DFT results

c-indium oxide, vacancy–C complex (V$_\text{O}$–C$_\text{O}$), charge +1, spin 1/2, about C1 symmetry, nucleus: In with 4 O at 2.06 to 2.30 Å and 1 C at 2.12 Å, 2.12 Å from the atom with the most spin by DD-PBE0 on HSE06 geometries (remark: this charge is never the stable one; the isotropic part lacks core polarization) -> isotropic hyperfine coupling constant a$_{iso}$ for ¹¹⁵In -280 MHz, axial component of the ¹¹⁵In hyperfine tensor, (A∥ − a$_{iso}$)/2 4.34 MHz
InGaZnO$_{4}$ (IGZO) (P2/m), Li-on-Zn substitution (Li$_\text{Zn}$), Ga and Zn ordered in rows, charge 0, spin 1/2, about C1 symmetry, nucleus: In with 6 O at 2.14 to 2.26 Å, 3.11 Å from the atom with the most spin by HSE06 (remark: the isotropic part lacks core polarization) -> isotropic hyperfine coupling constant a$_{iso}$ for ¹¹⁵In -15.5 MHz, axial component of the ¹¹⁵In hyperfine tensor, (A∥ − a$_{iso}$)/2 -0.53 MHz